Calculated properties

When monoclinic Al2GaInN4 in C2/m, no. 12 is calculated with DFT (r2SCAN), the effective mass of electrons is 0.35 m0.